When the (Hᵢ + V_Ga) complex in gallium phosphide (GaP) (charge 0, spin 1, about C3v symmetry, nucleus: P with 3 Ga at 2.34 to 2.36 Å, with the most spin, mean of 3 alike) is calculated with HSE06 (remark: the isotropic part lacks core polarization), the eigenvalue of A(³¹P) closest to zero is 132 MHz, the intermediate-magnitude principal value of the ³¹P hyperfine tensor is 135 MHz and the ³¹P HFC Azz (principal value of largest magnitude) is 362 MHz.
We ran DD-PBE0 on HSE06 geometries on F on C's site next to vanadium (V, which isn't a vacancy) on Si's site in 4H-SiC in P63mc (4H polytype, charge +1, spin 3/2, on the hexagonal site of C and the quasi-cubic site of Si, about C1 symmetry, nucleus: Si with 4 C at 1.85 to 1.89 Å, 3.08 Å from the atom with the most spin) (remark: this charge is never the stable one; a state with opposed spins is lower; the ground state is unsure; the isotropic part lacks core polarization) and found that its A_iso(²⁹Si) is -21.1 MHz and its b(²⁹Si) (A∥ = a + 2b) is -0.72 MHz.
We ran r2SCAN+rVV10 on the etch step (*O)3SiF + HCl(g) → (*O)2SiClF + *OH (HCl breaking the Si-O back bond) on α-quartz SiO2(10-10) with 7.6 vicinal silanols per nm² (1.31 nm² cell) (remark: charges from the smooth valence density) and found that its Σq_Bader (gas-derived atoms, TS) is -0.03 e and its combined Bader charge of the atoms originally in the gas phase, with the products still adsorbed is -0.05 e.
When the Ba_Li defect in LiNbO3-type lithium tantalate is calculated with r²SCAN, the barium Bader net charge at a total defect charge of +1 is 1.50 e.
When the reaction HF(g) → HF(surface, split or whole) on clean (110) surface of rutile-phase GeO₂ following HF adsorption to a coverage of 3.7 molecules/nm² (A = 1.07 nm² per surface cell) is calculated with RPA@PBEsol//r2SCAN+rVV10 (remark: not checked against measurements; sensitive to the slab's thickness), the avg. reaction energy, zero to current coverage is -1.55 eV.
We ran r2SCAN ΔSCF on r2SCAN+rVV10 geometries on a C atom (bonded to H, 2 C and Ru, and to Ni of the surface) of intact adsorbed RuCp2 on clean NiSi(010) (Pnma setting, b the shortest axis) (adsorbed at an areal density of 0.89/nm²) (remark: its lab check passed, but had no case like this; the thin slab distorts; the surface is metastable, as it has a lower form; partly dissociated, with a bond stretched by over 18%) and found that its BE(C 1s) relative to the Fermi edge with single-line experimental calibration is 284.68 eV.
When the reaction Ni(CH2CHCH2)(Cp)* → Ni(CH2CHCH2)* + (Cp)* on Si-terminated NiSi2(111) precovered with 5.2 I per nm² (lateral cell area: 1.15 nm²) is calculated with RPBE//rev-vdW-DF2 (remark: DFT didn't follow the whole path; the reactant is unbound in this method, so this means little), the transition-state energy relative to the adsorbed reactant is 1.67 eV.
When an O atom (bonded to 2 In and 1 Ga; 2.18 Å from the defect) at an O vacancy holding one H (charge -1; as H on metal; the missing O was bonded to 1 In and 3 Ga; nearest metals In at 1.5 Å, Ga at 1.7 Å, Ga at 2.1 Å, Ga at 2.7 Å and Ga at 3.0 Å) in amorphous In-Ga-O with In:Ga = 1:1 is calculated with r²SCAN (remark: not checked against measurements; a learned potential made the glass; metals trap two of the electrons, and in HSE06 such forms are almost never as stable as charge +1; includes a lasting rearrangement of the glass; without the cell's charged background, about 0.2 eV higher per unit of positive charge; with the core hole its sign may differ), the initial-state O 1s core-level shift (CLS) from the mean O binding energy in the defect-free film is -0.47 eV and the defect-induced initial-state shift in the O 1s binding energy of the same atom is -0.18 eV.
We ran harmonic transition-state theory on r2SCAN+rVV10//rev-vdW-DF2 on the reaction Co(tmeda)Cl2* → CoCl2* + tmeda* on Co/Si-terminated CoSi(100) precovered with 10.2 H per nm² (1.56 nm² cell, tmeda: tetramethylethylenediamine) (remark: the same calculation in rev-vdW-DF2 missed its lab check on clean surfaces' barriers; the barrier may be too high, as the path starts above the reactants' lowest state; the energy of spin polarization is rev-vdW-DF2's; only an estimate, as no saddle converged; the slab's lower magnetic state isn't used; may be too fast, as any rise to the separated fragments isn't counted) and found that its log10 of the forward rate constant in s⁻¹ at 200 °C is 5.2, its log10 of the forward rate constant in s⁻¹ at 300 °C is 7.2, its log10 of the forward rate constant in s⁻¹ at 400 °C is 8.5 and its log10 of the reactive sticking probability at 300 °C, assuming no blocking by the layer is -7.8.
We ran r2SCAN ΔSCF on r2SCAN+rVV10 geometries on a surface Hf atom (bonded to 4 O, and to 2 O of the adsorbate; 0.8 Å below the adsorbate-free surface's top heavy atom) beside intact adsorbed Mo(CO)6 on clean m-HfO₂(001) (adsorbed at an areal density of 0.95/nm²) (remark: its lab check passed, but had no case like this; the surface is metastable, as it has a lower form; its calibration, in a metal, may not carry over; a bond of the surface opens; less sure, as electrons probably drifted into a level that the hole pulls down; less sure for a transition metal in a compound) and found that its BE(Hf 4f7/2) relative to E_vac of the surface prior to adsorption (single-line experimental calibration) is 22.26 eV.
When the reaction Si-H + H2S → Si-SH + H2 of one molecule with one Si-H bond in hydrogenated amorphous silicon carbide (SiC:H) with 42% H (modelled as Si40C44H60) (at one 1.51 Å bond picked as typical, with the attacked Si bonded to 1 H and 3 C, and the leaving H to 1 Si) is calculated with rev-vdW-DF2 on r2SCAN+rVV10 geometries (remark: barely checked against measurements; the glass is a bond-switching model; probably about 0.2 eV too low, to judge by coupled cluster on molecules), the transition-state energy relative to the gas-phase molecule and pristine glass is 2.47 eV and the barrier to reaction from the molecule's energetically most favourable state beside the bond is 2.31 eV.
We ran HSE06 on the (Hᵢ + Mg_B) complex in hexagonal boron nitride (at the measured lattice, charge +1, spin 1/2, about C1 symmetry, nucleus: H with 1 N at 1.02 Å and 1 Mg at 2.12 Å, part of the defect, 2.28 Å from the atom with the most spin) and found that its ¹H principal hyperfine coupling constant (smallest in magnitude) is 1.97 MHz, its ¹H hyperfine parameter A2 (principal values ordered by magnitude) is -6.26 MHz and its largest-magnitude eigenvalue of A(¹H) is 11.2 MHz.
When the Pt_Al defect in aluminum nitride (AlN) (charge -2, spin 1/2, about C1 symmetry, nucleus: N with 3 Al at 1.81 to 1.85 Å and 1 Pt at 2.17 Å, 2.17 Å from the atom with the most spin) is calculated with HSE06, the site-projected net spin of p character (PAW sphere) is 0.062 electrons.
We ran PBEsol on a single Ni adatom on graphene under 3% of biaxial tension (remark: the same calculation in r2SCAN+rVV10 missed its lab check on metal adatoms) and found that its adsorption energy referenced to the isolated gas-phase atom (negative if bound) is -2.454 eV.
When the Sr_Si defect in silicon (Si) (defect charge +1, 1 unpaired spin, with off-site relaxation of Sr) is calculated with PBEsol (partly with r2SCAN force constants) + T-matrix (remark: not checked against measurements; leaves out scattering by the defect's spin or reorientation; rough, as its spin state depends on the k-points; rough, as an atom is too loosely held to be harmonic; rough, as it relaxed to another structure than r2SCAN's; that move may be an artifact of one k-point; sensitive to a small gap between the defect's levels), the frequency of the lowest phonon-scattering resonance, sharp or broad, determined from scattering phase shifts is 0.77 THz.
We ran r2SCAN+rVV10 on the CH₄ adsorption complex on clean Ni(100) (coverage 1.04 × 10¹⁴ cm⁻², molecular state) and found that its q_ads (Bader, net) is -0.01 e, its change in work function on adsorption (ΔΦ) is -0.46 eV and its absolute Hirshfeld spin moment of the adsorbate is 0.01 μB.